Simulation summary

Task: estimate the G0W0 from r2SCAN result for CaMg2Sn2 (P-3m1).
Answer: τe at 2 eV (G₀W₀) 9.0 fs, G0W0 electron inelastic scattering length at 2 eV 5.8 nm, G0W0 electron inelastic scattering length at 5 eV 1.0 nm, hot-hole lifetime at 2 eV (G0W0) 1.9 fs and inelastic mean free path (IMFP) of 2 eV holes from G₀W₀ 1.2 nm

Task: estimate the r2SCAN result for the (111) surface of V6IrSi (F4132).
Answer: surface energy γ 3.10 J/m²